r2SCAN+rVV10 gives C<sub>14</sub>H<sub>18</sub>Cl<sub>2</sub>N<sub>2</sub>O<sub>2</sub> [#2] a hole effective mass at 12° from [111] of 2.7 mₑ, a hole effective mass at 18° from [1−10] of 4.3 mₑ and a hole effective mass at 30° from [11−1] of 7.0 mₑ.

r2SCAN meta-GGA gives Ba<sub>2</sub>Pd<sub>6</sub>GaSb [#166] an interband part of Im ε(ω) at a photon energy of 3 eV of 9.0 and an interband part of Im ε(ω) at a photon energy of 5 eV of 4.5.